CuZr2N in R-3m, rhombohedral by DFT (LDA) → ΔH_f -1.07 eV atom⁻¹
ScZr4NbSi4 in P4/m, tetragonal by MS1 → ΔH_f -0.79 eV atom⁻¹
Y2SSe2 in Immm, orthorhombic by PET-OMAD-S (machine-learned potential) → ΔH_f -1.96 eV atom⁻¹
lithium sulphide in Pnma, orthorhombic by DFT-HSE06 → ΔH_f -1.40 eV atom⁻¹; vs lab value: Li2S (Fm-3m): formation enthalpy = -441 kJ/mol (298 K)
CaAuInGa in C2/m, monoclinic by PET-OMat-S (machine-learned potential) → ΔH_f -0.57 eV atom⁻¹
LaCu4Zn2 in I4/mmm, tetragonal by rMS-RPBEl (remark: doubtful: it includes the strain energy of another functional's geometry) → ΔH_f -0.20 eV atom⁻¹
ordered Ga0.2In0.8P0.4As0.6 in I-4m2, tetragonal by DFT-PBEsol → ΔH_f -0.21 eV atom⁻¹
K4Na2PAs in P-6m2 by WC → ΔH_f -0.33 eV atom⁻¹
ordered Sr0.5Ca1.5Mg3Ga in R3m, rhombohedral by PET-OMat-S (machine-learned potential) → ΔH_f -0.17 eV atom⁻¹
Cu2CdSnTe2S2 in Fmm2, orthorhombic by PET-OMat-S (machine-learned potential) → ΔH_f -0.29 eV atom⁻¹
KBO2 in I-42d by rSCAN (remark: doubtful: it includes the strain energy of another functional's geometry) → ΔH_f -2.29 eV atom⁻¹; vs lab value: KBO2 (phase not stated): formation enthalpy = -995 kJ/mol (single crystal, 298.15 K, extrapolated from K2O-B2O3 mixtures of lower K2O content, solution calorimetry)
BeHgS2 in R3m, rhombohedral by PET-MAD-S 1.6 (machine-learned potential) → ΔH_f -0.60 eV atom⁻¹
Cs2K2H3Br in Pmmm, orthorhombic by r2SCAN+D4 → ΔH_f -0.68 eV atom⁻¹
LuHBr in R-3m by HSE06+D3(BJ) → ΔH_f -1.47 eV atom⁻¹
ZnAl2SnN4 in I-4, tetragonal by DFT-r2SCAN → ΔH_f -0.85 eV atom⁻¹
La2Ni2Al in Immm by DFT-PBEsol → ΔH_f -0.41 eV atom⁻¹
Pt3STe3Se2 in R3 by PET-OMat-S (machine-learned potential) (remark: doubtful: it includes the strain energy of another functional's geometry) → ΔH_f -0.37 eV atom⁻¹
magnesium selenate in I-4, tetragonal by DFT-r2SCAN → ΔH_f -1.49 eV atom⁻¹; vs lab value: MgSeO4 (phase not stated): formation enthalpy = -968.51 kJ/mol (298 K)
LiNbO3-type zinc metastannate by WC (remark: doubtful: it includes the strain energy of another functional's geometry) → ΔH_f -1.61 eV atom⁻¹
ScAgAl in Amm2, orthorhombic by SOGGA → ΔH_f -0.39 eV atom⁻¹
ordered Ga0.5Al1.5NSb in P3m1, trigonal by DFT-r2SCAN → ΔH_f -0.28 eV atom⁻¹
ordered Na0.5Li0.5CaSb0.5P0.5 in Pm, monoclinic by DFT-PBEsol → ΔH_f -0.82 eV atom⁻¹
lanthanum dititanate in C2/m, monoclinic by DFT-r2SCAN → ΔH_f -3.56 eV atom⁻¹
Ta2Ru2NiCo3 in C2/m, monoclinic by DFT-PBEsol → ΔH_f -0.23 eV atom⁻¹
CaAg3Ga in I4mm, tetragonal by DFT-r2SCAN → ΔH_f -0.21 eV atom⁻¹
Sn2Bi2S5 in Cm by AM05 → ΔH_f -0.33 eV atom⁻¹
Mg2HfZn6 in P6/mmm, hexagonal by BEEF-vdW → ΔH_f -0.12 eV atom⁻¹
ordered In0.5Ga0.5S0.5Se0.5 in Pm, monoclinic by r2SCAN+D3(BJ) → ΔH_f -0.71 eV atom⁻¹
TiAlMoNi in Cmm2 by AM05 → ΔH_f -0.32 eV atom⁻¹
In2Al3As3Bi2 in R3m, rhombohedral by PET-OMat-S (machine-learned potential) → ΔH_f -0.11 eV atom⁻¹
ordered ZrTaSi0.75Ge0.25 in I4mm, tetragonal by PET-OMat-S (machine-learned potential) → ΔH_f -0.68 eV atom⁻¹
Ni4LiSb in C2/m, monoclinic by r2SCAN+rVV10 → ΔH_f -0.10 eV atom⁻¹